Calculated properties

crystal & symmetry & system & method & N(E) within ~0.2 eV of E_F [states/eV per atom] & mean in-plane stress (negative in compression) [GPa] \\
\hline
La3Ga2 & I4/mmm & (001) in-plane biaxial strain of +3% & SCAN+rVV10 & 1.184 & 0.717 \\